Simulation summary

r²SCAN+rVV10 shifted to the HSE06 gap run on KGaSe2 in C2/c, #15 finished: long-wavelength limit of the optical refractive index n∞ = 2.21, optical dielectric constant = 4.90, n at 589 nm = 2.33, long-wavelength Δn = 0.039, birefringence at 589 nm = 0.062, Abbe value = 14
r²SCAN shifted to the HSE06 gap + spin-orbit coupling run on Li4Y3BiSe8 in R-3m, #166 finished: long-wavelength limit of the optical refractive index n∞ = 2.68, optical dielectric constant = 7.17, n at 589 nm = 2.99, long-wavelength Δn = 0.121, birefringence at 589 nm = 0.181, direct absorption edge (α = 1 μm⁻¹) = 2.63 eV
r²SCAN shifted to the HSE06 gap run on Ba2CaIn2O6 in I4/mmm, #139 finished: long-wavelength limit of the optical refractive index n∞ = 1.97, optical dielectric constant = 3.88, n at 589 nm = 2.03, long-wavelength Δn = 0.025, birefringence at 589 nm = 0.030, direct absorption edge (α = 1 μm⁻¹) = 3.17 eV
r²SCAN shifted to the HSE06 gap run on pyrochlore Yb2Ge2O7 finished: long-wavelength limit of the optical refractive index n∞ = 1.88, optical dielectric constant = 3.52, n at 589 nm = 1.90, Abbe value = 59, direct absorption edge (α = 1 μm⁻¹) = 4.81 eV, theoretical absorption threshold measured from the band-gap energy = 0.23 eV
r²SCAN shifted to the HSE06 gap run on Ba2Cu2AlF12 in P-1, #2 finished: long-wavelength limit of the optical refractive index n∞ = 2.00, optical dielectric constant = 3.98, n at 589 nm = 1.58, long-wavelength Δn = 0.894, birefringence at 589 nm = 0.366, direct absorption edge (α = 1 μm⁻¹) = 0.91 eV
r²SCAN+rVV10 shifted to the HSE06 gap run on BaSrAuP in F-43m, #216 finished: long-wavelength limit of the optical refractive index n∞ = 3.90, optical dielectric constant = 15.2, n at 589 nm = 3.04, direct absorption edge (α = 1 μm⁻¹) = 1.33 eV, theoretical absorption threshold measured from the band-gap energy = 0.37 eV, direct absorption edge (α = 10 μm⁻¹) = 1.37 eV
r²SCAN shifted to the HSE06 gap run on Nb2O5 in P1, #1 finished: long-wavelength limit of the optical refractive index n∞ = 2.15, optical dielectric constant = 4.63, n at 589 nm = 2.22, long-wavelength Δn = 0.022, birefringence at 589 nm = 0.031, Abbe value = 22; vs observed: Nb2O5 (B, C2/c): refractive index = 2.64 (at 632.8 nm)
r²SCAN shifted to the HSE06 gap run on TaRhCuGa in F-43m, #216 finished: long-wavelength limit of the optical refractive index n∞ = 5.03, optical dielectric constant = 25.3, n at 589 nm = 5.00, direct absorption edge (α = 1 μm⁻¹) = 1.48 eV, theoretical absorption threshold measured from the band-gap energy = 1.07 eV, direct absorption edge (α = 10 μm⁻¹) = 1.51 eV
r²SCAN+rVV10 shifted to the HSE06 gap run on LaBi3Se6 in P21/m finished: long-wavelength limit of the optical refractive index n∞ = 3.41, optical dielectric constant = 11.7, n at 589 nm = 4.31, long-wavelength Δn = 0.105, birefringence at 589 nm = 0.224, direct absorption edge (α = 1 μm⁻¹) = 1.79 eV
r²SCAN shifted to the HSE06 gap run on BiHfZrO6 in Cmm2, #35 finished: long-wavelength limit of the optical refractive index n∞ = 2.25, optical dielectric constant = 5.05, n at 589 nm = 2.35, long-wavelength Δn = 0.171, birefringence at 589 nm = 0.230, direct absorption edge (α = 1 μm⁻¹) = 1.70 eV
r²SCAN+rVV10 shifted to the HSE06 gap run on Ag6TaNbTe8 in P-4m2 finished: long-wavelength limit of the optical refractive index n∞ = 2.80, optical dielectric constant = 7.85, n at 589 nm = 3.37, long-wavelength Δn = 0.001, birefringence at 589 nm = 0.008, direct absorption edge (α = 1 μm⁻¹) = 2.23 eV
r²SCAN shifted to the HSE06 gap run on K2HoPuO6 in Fm-3m, #225 (remark: 4f levels left out) finished: long-wavelength limit of the optical refractive index n∞ = 2.14, optical dielectric constant = 4.57, n at 589 nm = 2.27, Abbe value = 9.1, direct absorption edge (α = 1 μm⁻¹) = 3.18 eV, theoretical absorption threshold measured from the band-gap energy = 0.03 eV
r²SCAN+rVV10 shifted to the HSE06 gap run on (NH3OH)2SiF6·2H2O in C2/c, #15 finished: long-wavelength limit of the optical refractive index n∞ = 1.44, optical dielectric constant = 2.09, n at 589 nm = 1.45, long-wavelength Δn = 0.044, birefringence at 589 nm = 0.045, Abbe value = 110
r²SCAN+rVV10 shifted to the HSE06 gap run on C3H5NO in P21/c, #14 finished: long-wavelength limit of the optical refractive index n∞ = 1.63, optical dielectric constant = 2.64, n at 589 nm = 1.65, long-wavelength Δn = 0.192, birefringence at 589 nm = 0.206, Abbe value = 31
r²SCAN shifted to the HSE06 gap run on SrHf4N6 in Cmcm, #63 finished: long-wavelength limit of the optical refractive index n∞ = 2.80, optical dielectric constant = 7.86, n at 589 nm = 3.04, long-wavelength Δn = 0.200, birefringence at 589 nm = 0.330, direct absorption edge (α = 1 μm⁻¹) = 1.52 eV
r²SCAN+rVV10 shifted to the HSE06 gap run on CuPO4 in Cc finished: long-wavelength limit of the optical refractive index n∞ = 2.27, optical dielectric constant = 5.15, n at 589 nm = 2.65, long-wavelength Δn = 0.679, birefringence at 589 nm = 0.945, direct absorption edge (α = 1 μm⁻¹) = 2.49 eV